formula & case & method & remark & log₁₀ of the forward rate constant k_f (s⁻¹) at 200 °C & log₁₀ of the forward rate constant k_f (s⁻¹) at 300 °C & log₁₀ of the forward rate constant k_f (s⁻¹) at 400 °C & log10 of the reverse rate constant in s⁻¹ at 300 °C, per site at unit coverages \\
\hline
the reaction C2H5* → C2H4* + H* on Si-terminated C54-TiSi2(111) & - & harmonic transition-state theory on optB88-vdW//rev-vdW-DF2 & the same calculation in rev-vdW-DF2 missed its lab check on barriers & -1.2 & 1.2 & 2.8 & 4.7 \\
the reaction N2H4* → 2 NH2* on Ru(0001) precovered with 1.3 (EtCp) per nm² & 1.59 nm² cell & harmonic transition-state theory on r²SCAN+rVV10//rev-vdW-DF2 & the same calculation in rev-vdW-DF2 missed its lab check on clean surfaces' barriers & 9.4 & 10.1 & 10.6 & -5.6 \\